First-principles data

- Sr4Ca4Mg3Ag in P1, no. 1: PET-OMat-S (machine-learned potential) (remark: doubtful: the cell and its end members may not have kept one structure) mixing energy relative to SrCaAg and SrCaMg in the C2/m structure 0.885 meV per atom